Computed values

ZrIn2Tl2Te4 in P-1 | DFT (r2SCAN) | alloy formation enthalpy from the C2/m parent compounds Tl4ZrTe4 and In4ZrTe4: -4.080 meV atom⁻¹